At the r2SCAN+rVV10 level, the band of the Hf-Cl stretch of Cl bonded to Hf (one mode per cell) at the reacting site after the step HfCl4 → HfCl3* + Cl* on bare ($\bar{1}$11) surface of monoclinic ZrO$_{2}$ (lateral cell size 1.3 nm²) (remark: not checked against measurements; the product may have lower forms; less sure, as it couples to atoms that were held) shows an infrared intensity (per cell, field normal to the surface) of 28 km/mol.
At the DD-PBE0 on HSE06 geometries level, the Ca-Li pair (Ca$_{Ga}$–Li$_{i}$) in beta-Ga$_{2}$O$_{3}$ (charge +1, spin 1/2, on the Ga site with 6 O at a mean 2.00 Å, about C1 symmetry, nucleus: Ga with 6 O at 1.94 to 2.07 Å, 2.07 Å from the atom with the most spin) (remark: the isotropic part lacks core polarization) shows an isotropic ⁶⁹Ga hyperfine coupling a of -43.1 MHz and an axial ⁶⁹Ga hyperfine coupling b (A∥ = a + 2b) of -0.49 MHz.
At the harmonic transition-state theory on RPBE//rev-vdW-DF2 level, the reaction Ru(C2H5)Cp(CO)2* + O* → Ru(cyclo[CCHCHCHCH])(C2H5)(CO)2* + OH* on Ru(0001) precovered with 7.5 O per nm² (simulation cell of 1.59 nm² in the surface plane) (remark: an adsorbed state may be short-lived; may be too fast, as any rise to the separated fragments isn't counted) shows a log10 of the forward rate constant in s⁻¹ (200 °C, per site at unit coverages) of 2.2, a log10 of the forward rate constant in s⁻¹ (300 °C, per site at unit coverages) of 4.0 and a log10 of the forward rate constant in s⁻¹ (400 °C, per site at unit coverages) of 5.3.
According to RPBE//r2SCAN+rVV10, the ligand transfer F* + SiCl2(CH3)2 → Cl* + SiFCl(CH3)2, which hands Cl to the added Ga atom (originally bonded to 6 F) on GaF$_{3}$(01$\bar{1}$2) surface with one added formula unit of GaF$_{3}$ (lateral cell area of 2.01 nm²) (remark: not checked against measurements; the product has a lower form) has a reaction energy (from the separated reactants to the separated products) of -0.40 eV.
At the DFT-r2SCAN level, an O atom (bonded to 1 In and 2 Ga; 2.86 Å from the defect) at an O vacancy holding one H (charge +1; as H on metal; the missing O was bonded to 2 In and 1 Ga; nearest metals Ga at 1.9 Å, In at 2.1 Å, In at 2.7 Å, In at 3.3 Å and In at 3.5 Å) in amorphous indium-gallium oxide (2:1 In:Ga) (remark: not checked against measurements; a learned potential made the glass; without the cell's charged background, about 0.2 eV higher per unit of positive charge; with the core hole its sign may differ) shows an initial-state O 1s binding-energy shift (relative to its element's mean in the defect-free film) of -0.20 eV and an initial-state O 1s binding-energy shift (relative to the same atom without the defect) of 0.18 eV.
At the RPBE on r2SCAN+rVV10 geometries level, wurtzite AlN(0001) sandwiched between short-circuited Ru(0001) electrodes (8 cation planes thick, hcp Ru strained to fit the film, abrupt single-domain model, with 1/3 H added for each outermost cation at its top interface, polarized toward the top interface) (remark: not checked against measurements; includes any change in the interface's reconstruction) shows an energy change from the stoichiometric interface (relative to H2 at 0 K, uncorrected) of -0.01 eV per H added.
At the rev-vdW-DF2 level, the reaction Zr(CH$_{3}$CH(CH$_{2}$)CH$_{3}$)Cl$_{3}$* → ZrCl$_{3}$* + CH$_{3}$CH(CH$_{2}$)CH$_{3}$* on Al-terminated D023-ZrAl$_{3}$(110) (remark: this method missed its lab check) shows an activation barrier from the adsorbed reactant of 0.56 eV.
According to DFT-HSE06, the Hf-H pair (Hf$_{Al}$–H$_{i}$) in theta-Al$_{2}$O$_{3}$ (C2/m) (global-minimum configuration found for each charge state) (remark: the pair may not be bound; not checked against measurements) has a transition level above valence band (+2/0) of 3.43 eV, a pressure coefficient of the transition level's height above the valence band (+2/0) of -2 meV/GPa and a pressure coefficient of the transition level's depth below the conduction band (+2/0) of 48 meV/GPa.
According to r2SCAN on HSE06 geometries, F on C's site next to Sc on Si's site in 4H-SiC (P63mc) (4H polytype, charge -1, spin 1/2, on the hexagonal site of Si and the quasi-cubic site of C, about Cs symmetry, nucleus: Si with 3 C at 1.87 to 1.94 Å, 2.84 Å from the atom with the most spin, mean of 2 alike) (remark: the isotropic part lacks core polarization) has an isotropic ²⁹Si hyperfine coupling a of -261 MHz and an axial ²⁹Si hyperfine coupling b (A∥ = a + 2b) of -26.6 MHz.
According to DFT-HSE06, the Ga-vacancy pair (Ga$_{Mg}$–V$_{Mg}$) in MgO (global-minimum configuration found for each charge state) (remark: the supercell may bias an open shell's anisotropy; not checked against measurements) has a slope of the formation energy with tensile biaxial strain in the (001) plane (charge 0, minimum over orientations) of -23 meV/%, a slope of the formation energy with tensile biaxial strain in the (001) plane (charge 0, maximum over orientations) of 19 meV/%, a slope of the formation energy with tensile strain under uniaxial stress along [110] (charge 0, minimum over orientations) of -11 meV/% and a slope of the formation energy with tensile strain under uniaxial stress along [110] (charge 0, maximum over orientations) of 22 meV/%.
At the r2SCAN molecular dynamics level, the recoil ejection of O from the surface of initially clean Al(111) with 7.3 O atoms added per nm² (outermost O atom with 3 O-Al bonds to the surface, 10.56 eV recoil along the outward surface normal, 0.83 nm² cell, 0 K, single trajectory) shows a gain in potential energy (at 57.34 fs) of 8.44 eV, a gain in potential energy (at 72.28 fs) of 8.64 eV and a gain in potential energy (at 88.89 fs) of 8.87 eV.
At the PBEsol on r2SCAN+rVV10 geometries level, a free-standing (111) film of 6 cation layers cut from polar orthorhombic (Pca21) ZrO2 (polar axis c, 1×2 cell, with 2 × (OH⁻ added on the positive face and H⁺ added on the negative face), doped with 2 Al for Zr and 1 O vacancy per 92 Å² cell, dopants in the middle layers) (remark: not checked against measurements) shows a solution energy (taking up corundum and giving off monoclinic ZrO2) of 1.530 eV per Al.
According to PBEsol on r2SCAN geometries, a substitutional Ta impurity at the Mo site (Ta$_{Mo}$) in MoN (Pnma) (element-rich limits at μ$_{i}$ = μ$_{i}$(pure element) or where a vacancy formation energy reaches zero, other compounds neglected) (remark: not checked against measurements; the perfect host can distort, which makes this less sure) has a solution energy (Mo-rich, Ta from bulk Ta) of -1.07 eV and a solution energy (N-rich, Ta from bulk Ta) of -2.14 eV.
According to TASK, O-deficient site (V_O) with added Se close to the a-SiO$_{2}$/a-InGaZnO$_{4}$ interface (1.3 Å from interface 1 on the amorphous InGaZnO$_{4}$ side) (remark: one site in one model; the glass itself may hold the carrier; the passivant doesn't stay bonded at the defect; includes a wider rearrangement of the stack; an unsure charge correction; the same calculation in HSE06 missed its lab check) has a transition level above valence band of amorphous InGaZnO4 (+6/+4) of 0.48 eV.
At the HISS level, the Cd-vacancy pair (Cd$_{Ga}$–V$_{Ga}$) in GaN (total spin moment of 2 μB in the -2 charge state and 1 μB in the -3 charge state) (remark: the pair isn't bound at some charges; this method missed its lab check) shows a transition level above valence band (-2/-3) of 2.56 eV and a transition level below conduction band (-2/-3) of 1.50 eV.
At the HSE06 on r2SCAN geometries level, an O atom (bonded to 2 In and 2 Zn; 2.77 Å from the defect) at two interstitial H from a split H2 (charge 0; as one H on metal and a hydroxyl; the metals nearest to either H are Zn at 1.8 Å, In at 2.0 Å, Zn at 2.5 Å, In at 2.6 Å and In at 2.6 Å) in amorphous indium-zinc oxide (2:1 In:Zn) (remark: such values missed their lab check; a learned potential made the glass) shows a quadrupole coupling C_Q of ¹⁷O of -3.94 MHz.
According to r2SCAN+rVV10//rev-vdW-DF2, the reaction MoBr4* → MoBr3* + Br* on Mo(110) precovered with 3.6 C2H5 per nm² (1.12 nm² cell) (remark: the same calculation in rev-vdW-DF2 missed its lab check on clean surfaces' barriers; the saddle has no imaginary mode on a rigid slab; an earlier saddle may be higher; further bonds break past the saddle) has an energy of the transition state relative to the gas-phase reactant of -4.77 eV.
At the RPBE + harmonic transition-state theory on rescaled r2SCAN geometries and vibrations level, interstitial B (B$_{i}$) diffusion in MoSi$_{2}$ (I4/mmm) (parallel to [001], where diffusion is fastest) (remark: not checked against measurements; most of the impurity would be trapped at vacancies, so a measured diffusivity would be lower) shows a log10 of the diffusivity in m²/s (100 °C) of -33.3, a log10 of the diffusivity in m²/s (400 °C) of -21.1, a log10 of the diffusivity in m²/s (800 °C) of -15.5, an activation energy of diffusion (Arrhenius slope at 400 °C) of 2.03 eV and a log10 of the diffusion prefactor D0 in m²/s (400 °C) of -6.0.
According to DFT-r2SCAN, a Zn atom (with a share of the trapped electrons; neighbours O at 1.98, 2.01 and 2.09 Å; nearest metal Ga at 2.46 Å; 1.54 Å from the defect) at an O vacancy (charge 0; the missing O was bonded to 1 Ga and 2 Zn; nearest metals Ga at 1.5 Å, Zn at 1.5 Å, Zn at 1.9 Å, Ga at 3.0 Å and Zn at 3.3 Å) in amorphous Ga-Zn oxide (Ga:Zn = 1:2) (remark: such values missed their lab check; a learned potential made the glass) has a quadrupole coupling C_Q of ⁶⁷Zn of 20.4 MHz and a field-gradient asymmetry η of 0.66.
At the LC-ωPBE-D3(BJ)/SMD//B3LYP-D4 level, OH⁻-mediated In–As bond scission in the InAs model cluster In(OH)$_{2}$(H$_{2}$O)-AsH$_{2}$ in water (with 6 extra water molecules treated explicitly, 1 mol L⁻¹ etchant, via hydrolysis) (remark: this method missed its lab check; includes the metal's uptake of water; the metal may hold too few waters) shows a Gibbs energy of the reactant complex relative to the separated reactants (25 °C) of -45.1 kJ/mol, a Gibbs energy of the first transition state relative to the separated reactants (In-As breaks, 25 °C) of 55.2 kJ/mol, a Gibbs energy of the intermediate relative to the separated reactants (with the bond broken and no new group other than water on the metal, 25 °C) of 43.3 kJ/mol, a Gibbs energy of the second transition state relative to the separated reactants (H transfer, 25 °C) of 52.4 kJ/mol and a Gibbs energy of the product complex relative to the separated reactants (25 °C) of -7.3 kJ/mol.
According to DD-PBE0 on HSE06 geometries, a substitutional Cu impurity at the Ge site (Cu$_{Ge}$) in rutile GeO$_{2}$ (P4$_{2}$/mnm) (charge 0, spin 3/2, about Cs symmetry, nucleus: O with 2 Ge at 1.84 to 1.86 Å and 1 Cu at 1.93 Å, 1.93 Å from the atom with the most spin) has an isotropic ¹⁷O hyperfine coupling a of -22.4 MHz, an axial ¹⁷O hyperfine coupling b (A∥ = a + 2b) of -9.09 MHz, a quadrupole coupling eQVzz/h of ¹⁷O of 8.50 MHz and a net spin on the atom (in its Voronoi cell) of 0.151 electrons.
According to DFT-PBEsol, polar orthorhombic (Pca21) HfO2 with Al on 6.25% of the cation sites and Nb on 6.25% of the cation sites ((001) film at -2% biaxial strain, one quasi-random Hf28Al2Nb2O64 cell, uniform polarization reversal with oxygen crossing the cation planes, through Pbcm) (remark: the same calculation in r2SCAN+rVV10 missed its lab check; real films switch at far lower fields) has an intrinsic coercive field from the path's steepest slope (forward) of 16.5 MV/cm and an intrinsic coercive field from the path's steepest slope (backward) of 14.1 MV/cm.
At the CCSD(T)//ωB97X-D3(BJ) level, the gas-phase dissociative ionization e⁻ + BMe2(CH2tBu) → BMe(CH2tBu) + CH3⁺ + 2 e⁻ (remark: not checked against measurements) shows a thermochemical threshold energy at 0 K of 14.09 eV.
According to DFT-r2SCAN, an O atom (bonded to 3 Ga; to 4 Ga without the defect; 2.91 Å from the defect) at interstitial H (charge -1; as a hydroxyl; nearest metals Ga at 2.4 Å, In at 2.6 Å, Ga at 2.7 Å, Ga at 2.8 Å and Ga at 3.1 Å) in amorphous In-Ga oxide (In:Ga = 1:2) (remark: such values missed their lab check; a learned potential made the glass; metals trap two of the electrons, and in HSE06 such forms are almost never as stable as charge +1; includes a lasting rearrangement of the glass) has a quadrupole coupling C_Q of ¹⁷O of 4.77 MHz and a field-gradient asymmetry η of 0.31.